Formula	Space group	Case	Method	Result	lab value
cobalt nickel silicide Co3NiSi8	No. 65	biaxially strained by -1.6% in the (001) plane	GFN1-xTB (tight binding)	volume 13.7 Å3/atom	-
wurtzite AlN	No. 186	-	PBE0	computed lowest direct band-gap energy E_dir 6.138 eV	band gap = 6.2 eV (adamantine, 300 K)